Simulation summary

Rb2Pd3S4 (Fmmm), holes by HSE06 + SOC => thermopower S with 1e+18 carriers/cm³ at 300 K 675 μV K⁻¹, thermopower S with 1e+19 carriers/cm³ at 300 K 477 μV K⁻¹, thermopower S with 1e+20 carriers/cm³ at 300 K 282 μV K⁻¹, thermopower S with 1e+21 carriers/cm³ at 300 K 102 μV K⁻¹
CdC₄N₂H₄Cl₂ (C2/m), holes by HSE06 + SOC => thermopower S with 1e+18 carriers/cm³ at 300 K 649 μV K⁻¹, thermopower S with 1e+19 carriers/cm³ at 300 K 452 μV K⁻¹, thermopower S with 1e+20 carriers/cm³ at 300 K 262 μV K⁻¹, thermopower S with 1e+21 carriers/cm³ at 300 K 100 μV K⁻¹
trigonal BaSi2 (P-3m1), holes by HSE06 + SOC => thermopower S with 1e+18 carriers/cm³ at 300 K -1 μV K⁻¹, thermopower S with 1e+19 carriers/cm³ at 300 K -1 μV K⁻¹, thermopower S with 1e+20 carriers/cm³ at 300 K -1 μV K⁻¹, thermopower S with 1e+21 carriers/cm³ at 300 K 0 μV K⁻¹
bismuth magnesium oxide Bi₂MgO₆ (P4₂/mnm), holes by HSE06 + SOC => thermopower S with 1e+21 carriers/cm³ at 300 K 57 μV K⁻¹
barium gallium antimonide Ba₃Ga₂Sb₄ (C2/m), holes by HSE06 + SOC => thermopower S with 1e+18 carriers/cm³ at 300 K -8 μV K⁻¹, thermopower S with 1e+19 carriers/cm³ at 300 K -8 μV K⁻¹, thermopower S with 1e+20 carriers/cm³ at 300 K -3 μV K⁻¹
gold sulfide Au₂S (Pn3̄m), electron carriers by HSE06 + SOC => thermopower S with 1e+21 carriers/cm³ at 300 K -35 μV K⁻¹
BaIrIn₄ intermetallic (Pmma), electron carriers by HSE06 + SOC => thermopower S with 1e+18 carriers/cm³ at 300 K 4 μV K⁻¹, thermopower S with 1e+19 carriers/cm³ at 300 K 4 μV K⁻¹, thermopower S with 1e+20 carriers/cm³ at 300 K 4 μV K⁻¹, thermopower S with 1e+21 carriers/cm³ at 300 K 3 μV K⁻¹
indium gallium arsenide InGa₅As₄ (R3m), electron carriers by HSE06 + SOC => thermopower S with 1e+21 carriers/cm³ at 300 K -2 μV K⁻¹
Ba3Mg2Sb4 (C2/m), holes by r2SCAN + SOC (remark: The undoped crystal's own electrons and holes change the coefficient by 10 μV/K or more up to 10²⁰ per cm³ at 300 K, up to 10²⁰ at 600 K and up to 10²⁰ at 900 K, and the second set's often at heavier doping and lower temperature too. Those values, of which some even have their sign reversed, hang on the overlap, and on giving electrons and holes the same relaxation time. r2SCAN can close a real gap. HSE06 gives these bands no gap) => thermopower S with 1e+21 carriers/cm³ at 300 K 13 μV K⁻¹
zinc antimonide ZnSb₂ (P2₁/c), holes by HSE06 + SOC => thermopower S with 1e+21 carriers/cm³ at 300 K 17 μV K⁻¹
LaMgB3O7 (Cmme), electrons by HSE06 + SOC => thermopower S with 1e+18 carriers/cm³ at 300 K -664 μV K⁻¹, thermopower S with 1e+19 carriers/cm³ at 300 K -466 μV K⁻¹, thermopower S with 1e+20 carriers/cm³ at 300 K -271 μV K⁻¹, thermopower S with 1e+21 carriers/cm³ at 300 K -102 μV K⁻¹
Cu₂BeSiS₄ (I4̄2m), electron carriers by HSE06 + SOC => thermopower S with 1e+18 carriers/cm³ at 300 K -539 μV K⁻¹, thermopower S with 1e+19 carriers/cm³ at 300 K -344 μV K⁻¹, thermopower S with 1e+20 carriers/cm³ at 300 K -171 μV K⁻¹, thermopower S with 1e+21 carriers/cm³ at 300 K -81 μV K⁻¹
cesium palladium hydride Cs₂PdH₄ (P4₂/mnm), holes by HSE06 + SOC (remark: The holes are so heavy that they may hop rather than move in bands, which the calculation assumes) => thermopower S with 1e+18 carriers/cm³ at 300 K 809 μV K⁻¹, thermopower S with 1e+19 carriers/cm³ at 300 K 610 μV K⁻¹, thermopower S with 1e+20 carriers/cm³ at 300 K 412 μV K⁻¹, thermopower S with 1e+21 carriers/cm³ at 300 K 214 μV K⁻¹
sulvanite-type Cu₃VSe₄, electron carriers by HSE06 + SOC => thermopower S with 1e+18 carriers/cm³ at 300 K -681 μV K⁻¹, thermopower S with 1e+19 carriers/cm³ at 300 K -483 μV K⁻¹, thermopower S with 1e+20 carriers/cm³ at 300 K -288 μV K⁻¹, thermopower S with 1e+21 carriers/cm³ at 300 K -123 μV K⁻¹
β-InSe (P6₃/mmc), holes by HSE06 + SOC => thermopower S with 1e+21 carriers/cm³ at 300 K 24 μV K⁻¹
Bi3AsSe3 (P21/m), holes by HSE06 + SOC => thermopower S with 1e+21 carriers/cm³ at 300 K 43 μV K⁻¹
strontium palladium phosphide Sr₂Pd₃P₃ (Immm), electron carriers by r2SCAN + SOC (remark: The undoped crystal's own electrons and holes change the coefficient by 10 μV/K or more up to 10²¹ per cm³ at 300 K, up to 10²¹ at 600 K and up to 10²¹ at 900 K, and the second set's often at heavier doping and lower temperature too. Those values hang on the overlap, and on giving electrons and holes the same relaxation time. r2SCAN can close a real gap) => thermopower S with 1e+18 carriers/cm³ at 300 K 0 μV K⁻¹, thermopower S with 1e+19 carriers/cm³ at 300 K 0 μV K⁻¹, thermopower S with 1e+20 carriers/cm³ at 300 K 0 μV K⁻¹, thermopower S with 1e+21 carriers/cm³ at 300 K -1 μV K⁻¹
copper tantalum oxide Cu₃Ta₇O₁₉ (P6₃/m), holes by HSE06 => thermopower S with 1e+18 carriers/cm³ at 300 K 668 μV K⁻¹, thermopower S with 1e+19 carriers/cm³ at 300 K 471 μV K⁻¹, thermopower S with 1e+20 carriers/cm³ at 300 K 277 μV K⁻¹, thermopower S with 1e+21 carriers/cm³ at 300 K 110 μV K⁻¹
51R-SiC, holes by r2SCAN + SOC => thermopower S with 1e+18 carriers/cm³ at 300 K 604 μV K⁻¹, thermopower S with 1e+19 carriers/cm³ at 300 K 406 μV K⁻¹, thermopower S with 1e+20 carriers/cm³ at 300 K 212 μV K⁻¹, thermopower S with 1e+21 carriers/cm³ at 300 K 71 μV K⁻¹
KCrO3Cl (P21/c), holes by HSE06 + SOC (remark: The holes are so heavy that they may hop rather than move in bands, which the calculation assumes) => thermopower S with 1e+18 carriers/cm³ at 300 K 826 μV K⁻¹, thermopower S with 1e+19 carriers/cm³ at 300 K 628 μV K⁻¹, thermopower S with 1e+20 carriers/cm³ at 300 K 429 μV K⁻¹, thermopower S with 1e+21 carriers/cm³ at 300 K 228 μV K⁻¹
C₄H₂KN₃O (P2₁/c), electron carriers by r2SCAN + SOC (remark: The electrons are so heavy that they may hop rather than move in bands, which the calculation assumes) => thermopower S with 1e+18 carriers/cm³ at 300 K -725 μV K⁻¹, thermopower S with 1e+19 carriers/cm³ at 300 K -527 μV K⁻¹, thermopower S with 1e+20 carriers/cm³ at 300 K -330 μV K⁻¹, thermopower S with 1e+21 carriers/cm³ at 300 K -138 μV K⁻¹
titanium platinum indium antimonide Ti₂Pt₂InSb (I4̄2d), electron carriers by HSE06 + SOC => thermopower S with 1e+18 carriers/cm³ at 300 K -641 μV K⁻¹, thermopower S with 1e+19 carriers/cm³ at 300 K -443 μV K⁻¹, thermopower S with 1e+20 carriers/cm³ at 300 K -247 μV K⁻¹, thermopower S with 1e+21 carriers/cm³ at 300 K -78 μV K⁻¹
barium aluminum selenide BaAl₂Se₄ (Cccm), electron carriers by r2SCAN + SOC => thermopower S with 1e+21 carriers/cm³ at 300 K -34 μV K⁻¹
half-Heusler TiIrSb (F-43m), electrons by HSE06 + SOC => thermopower S with 1e+18 carriers/cm³ at 300 K -634 μV K⁻¹, thermopower S with 1e+19 carriers/cm³ at 300 K -437 μV K⁻¹, thermopower S with 1e+20 carriers/cm³ at 300 K -254 μV K⁻¹, thermopower S with 1e+21 carriers/cm³ at 300 K -106 μV K⁻¹
zinc sulfide ZnS (P3m1), electron carriers by HSE06 + SOC => thermopower S with 1e+18 carriers/cm³ at 300 K -290 μV K⁻¹, thermopower S with 1e+19 carriers/cm³ at 300 K -118 μV K⁻¹, thermopower S with 1e+20 carriers/cm³ at 300 K -30 μV K⁻¹
vacancy-ordered double perovskite Rb2PdBr6 (Fm-3m), holes by HSE06 + SOC => thermopower S with 1e+18 carriers/cm³ at 300 K 626 μV K⁻¹, thermopower S with 1e+19 carriers/cm³ at 300 K 429 μV K⁻¹, thermopower S with 1e+20 carriers/cm³ at 300 K 244 μV K⁻¹, thermopower S with 1e+21 carriers/cm³ at 300 K 105 μV K⁻¹
magnetoplumbite-type CaAl₁₂O₁₉, holes by HSE06 + SOC => thermopower S with 1e+18 carriers/cm³ at 300 K 566 μV K⁻¹, thermopower S with 1e+19 carriers/cm³ at 300 K 368 μV K⁻¹, thermopower S with 1e+20 carriers/cm³ at 300 K 171 μV K⁻¹, thermopower S with 1e+21 carriers/cm³ at 300 K 14 μV K⁻¹
SrIn2Se2S2 (Cccm), electrons by HSE06 + SOC => thermopower S with 1e+21 carriers/cm³ at 300 K -29 μV K⁻¹
barium calcium bismuth arsenide BaCa₂BiAs (P4mm), electron carriers by HSE06 + SOC => thermopower S with 1e+18 carriers/cm³ at 300 K -301 μV K⁻¹, thermopower S with 1e+19 carriers/cm³ at 300 K -127 μV K⁻¹, thermopower S with 1e+20 carriers/cm³ at 300 K -54 μV K⁻¹
Bi₃AsS₃ (P2₁/m), electron carriers by r2SCAN + SOC (remark: The undoped crystal's own electrons and holes change the coefficient by 10 μV/K or more up to 10¹⁹ per cm³ at 300 K, up to 10¹⁹ at 600 K and up to 10²⁰ at 900 K, and the second set's often at heavier doping and lower temperature too. Those values, of which some even have their sign reversed, hang on the gap, and on giving electrons and holes the same relaxation time. r2SCAN usually makes a gap too narrow. HSE06 gives these bands a gap of 0.05 eV) => thermopower S with 1e+18 carriers/cm³ at 300 K -5 μV K⁻¹
indium selenide In₄Se₃ (Pnnm), holes by HSE06 + SOC => thermopower S with 1e+21 carriers/cm³ at 300 K 8 μV K⁻¹
BaTl₂ intermetallic (P6₃/mmc), holes by r2SCAN + SOC (remark: The undoped crystal's own electrons and holes change the coefficient by 10 μV/K or more up to 10²⁰ per cm³ at 300 K, up to 10²⁰ at 600 K and up to 10²¹ at 900 K, and the second set's often at heavier doping and lower temperature too. Those values, of which some even have their sign reversed, hang on the overlap, and on giving electrons and holes the same relaxation time. r2SCAN can close a real gap. HSE06 gives these bands no gap) => thermopower S with 1e+20 carriers/cm³ at 300 K 9 μV K⁻¹